Simulation summary

With optB86b-vdW, we obtain for a bilayer of WSiGeN4 (N-Si-N-W-N-Ge-N from the bottom) on WSi2N4 in AbBcBbA BcCaCcB stacking (stacking notation starts at the bottom, capitals mark anions, common in-plane lattice imposed on the layers) (remark: not checked against measurements) an interlayer separation measured between the facing planes of atoms of 2.990 Å, a change in electrostatic potential from the bottom vacuum to the top vacuum of -388.3 mV, an ω_shear (rigid layers) of 14.8 cm^-1 and a rigid-layer LBM frequency of 26.6 cm^-1.
With rev-vdW-DF2, we obtain for a Janus WSSe homobilayer with atomic sequence Se-W-S-S-W-Se and stacking sequence AbA BcB from bottom to top (anion sites in capitals, lowest plane first, at a biaxial strain of +4%) (remark: not checked against measurements; sensitive to the choice of valence shells) an interlayer separation measured between the facing planes of atoms of 2.957 Å.
Calculations on a bilayer of WSiGeN4 (N-Ge-N-W-N-Si-N from the bottom) on MoSi2N4 in AbBcBbA BaAcAaB stacking (sites lettered from the bottom, anions in capitals, strained to a common lattice) with r2SCAN+rVV10 (remark: not checked against measurements) yield an interlayer separation measured between the facing planes of atoms of 2.843 Å, a change in electrostatic potential from the bottom vacuum to the top vacuum of 618.9 mV, an ω_shear (rigid layers) of 22.4 cm^-1, a rigid-layer LBM frequency of 32.7 cm^-1 and an areal density of electrons transferred from the bottom to the top layer of -1.45 ×10¹² cm⁻².
With rev-vdW-DF2, we obtain for 2L GaS in the parallel AbbA BccB structure (at 1 GPa vertical pressure, sites listed from the bottom up, capitals for anions) (remark: not checked against measurements) an interlayer separation measured between the facing planes of atoms of 2.965 Å, a change in electrostatic potential from the bottom vacuum to the top vacuum of -23.1 mV, an ω_shear (rigid layers) of 20.1 cm^-1, a rigid-layer LBM frequency of 37.6 cm^-1 and an interlayer electrostatic potential difference (top minus bottom, averaged over each layer's atoms) of -23.1 mV.
With LDA, we obtain for a bilayer of GaSe-type GaInS2 (S-In-Ga-S from the bottom) on SnSe2 in AbC AccA stacking (stacking notation starts at the bottom, capitals mark anions, common in-plane lattice imposed on the layers) (remark: not checked against measurements) an interlayer separation measured between the facing planes of atoms of 2.915 Å, a change in electrostatic potential from the bottom vacuum to the top vacuum of 317.3 mV, an ω_shear (rigid layers) of 15.3 cm^-1 and a rigid-layer LBM frequency of 29.2 cm^-1.
With LDA, we obtain for a bilayer of GaSe-type GaInS2 (S-Ga-In-S from the bottom) on ZrS2 in AbC AbbA stacking (stacking notation starts at the bottom, capitals mark anions, common in-plane lattice imposed on the layers) (remark: not checked against measurements) an interlayer separation measured between the facing planes of atoms of 2.800 Å, a change in electrostatic potential from the bottom vacuum to the top vacuum of -364.2 mV, an ω_shear (rigid layers) of 21.5 cm^-1 and a rigid-layer LBM frequency of 37.1 cm^-1.
Calculations on a bilayer of BiTeI (Te-Bi-I from the bottom) in AbC BaC stacking (stacking sequence read from the bottom up, capital letters denote anions) with r2SCAN+rVV10 yield an interlayer separation measured between the facing planes of atoms of 3.310 Å, an ω_shear (rigid layers) of 11.2 cm^-1 and a rigid-layer LBM frequency of 20.4 cm^-1.